Simulation summary

| compound | space group | functional | formation energy from the elements [eV atom⁻¹] |
|---|---|---|---|
| IrOs$_2$MnHf$_4$ | #123 | DFT (r2SCAN) | -0.7 |
| Pt$_2$RhRu$_7$ | #160 | DFT (r2SCAN) | 0.0 |